DFT results

We ran GGA-PBEsol on the (100) surface of lautite (CuAsS) (Pnma) (16.9 Å film) and found that its density of states within about 0.2 eV of the Fermi level is 0.065 states/eV per atom.